DFT results

Calculations on Mn3Cu2O8 [C2/m, no. 12] (compare: mixture) with PBE against the same mixture yield a ΔE_PBE vs. competing-phase mixture of 15 meV atom⁻¹.
Calculations on K2TiSiO5 [C2/m] (compare: mixture) with PBE against the same mixture yield a ΔE_PBE vs. competing-phase mixture of -10 meV atom⁻¹.
Calculations on PdRb2C2 [P-3m1, no. 164] (compare: mixture) with PBE against the same mixture yield a ΔE_PBE vs. competing-phase mixture of 43 meV atom⁻¹.
With PBE against the same mixture, we obtain for TiHg2I6 [P-1, no. 2] (compare: mixture) a ΔE_PBE vs. competing-phase mixture of 47 meV atom⁻¹.